DFT results

r2SCAN predicts that CaNiIn4 (Cmcm) has a temperature coefficient of resistivity at 300 K of 0.35 % per K, an electrical resistivity at 77 K of 2.8 μΩ-cm, a 8 nm wire resistivity at 300 K along the best of three axes of 23 μΩ-cm, a current-weighted electron mean free path at 300 K of 12 nm, a τ_Drude (300 K) of 14 fs and an electronic thermal conductivity LσT at 300 K (Wiedemann–Franz) of 53 W m⁻¹ K⁻¹.

r2SCAN gives BaMg4In8 (I4/mmm) a temperature coefficient of resistivity at 300 K of 0.34 % per K, an electrical resistivity at 77 K of 4.1 μΩ-cm, a 8 nm wire resistivity at 300 K along the best of three axes of 33 μΩ-cm, a current-weighted electron mean free path at 300 K of 7.9 nm, a τ_Drude (300 K) of 7.4 fs and an electronic thermal conductivity LσT at 300 K (Wiedemann–Franz) of 38 W m⁻¹ K⁻¹.

r2SCAN predicts that Tb2Pd2In (P4/mbm) has a temperature coefficient of resistivity at 300 K of 0.34 % per K, an electrical resistivity at 77 K of 7.4 μΩ-cm, a 8 nm wire resistivity at 300 K along the best of three axes of 39 μΩ-cm, a current-weighted electron mean free path at 300 K of 6.0 nm, a τ_Drude (300 K) of 9.8 fs and an electronic thermal conductivity LσT at 300 K (Wiedemann–Franz) of 21 W m⁻¹ K⁻¹.

r2SCAN gives C14 Laves phase DyMg2 a temperature coefficient of resistivity at 300 K of 0.35 % per K, an electrical resistivity at 77 K of 9.5 μΩ-cm, a 8 nm wire resistivity at 300 K along the best of three axes of 63 μΩ-cm, a current-weighted electron mean free path at 300 K of 3.7 nm, a τ_Drude (300 K) of 9.2 fs and an electronic thermal conductivity LσT at 300 K (Wiedemann–Franz) of 15 W m⁻¹ K⁻¹.

r2SCAN gives Zr5Al2C3 (R-3m) a temperature coefficient of resistivity at 300 K of 0.38 % per K, an electrical resistivity at 77 K of 4.7 μΩ-cm, a 8 nm wire resistivity at 300 K along the best of three axes of 32 μΩ-cm, a current-weighted electron mean free path at 300 K of 7.9 nm, a τ_Drude (300 K) of 13 fs and an electronic thermal conductivity LσT at 300 K (Wiedemann–Franz) of 25 W m⁻¹ K⁻¹.

r2SCAN predicts that L10 NiZn has a temperature coefficient of resistivity at 300 K of 0.36 % per K, an electrical resistivity at 77 K of 0.59 μΩ-cm, a 8 nm wire resistivity at 300 K along the best of three axes of 11 μΩ-cm, a current-weighted electron mean free path at 300 K of 28 nm, a τ_Drude (300 K) of 31 fs and an electronic thermal conductivity LσT at 300 K (Wiedemann–Franz) of 190 W m⁻¹ K⁻¹.

r2SCAN predicts that rock-salt LaTe (Fm-3m) has a temperature coefficient of resistivity at 300 K of 0.34 % per K, an electrical resistivity at 77 K of 6.5 μΩ-cm, a 8 nm wire resistivity at 300 K along the best of three axes of 43 μΩ-cm, a current-weighted electron mean free path at 300 K of 5.0 nm, a τ_Drude (300 K) of 6.8 fs and an electronic thermal conductivity LσT at 300 K (Wiedemann–Franz) of 25 W m⁻¹ K⁻¹.

r2SCAN predicts that Sc2AsTe (R-3m) has a temperature coefficient of resistivity at 300 K of 0.37 % per K, an electrical resistivity at 77 K of 3.2 μΩ-cm, a 8 nm wire resistivity at 300 K along the best of three axes of 37 μΩ-cm, a current-weighted electron mean free path at 300 K of 7.7 nm, a τ_Drude (300 K) of 14 fs and an electronic thermal conductivity LσT at 300 K (Wiedemann–Franz) of 30 W m⁻¹ K⁻¹.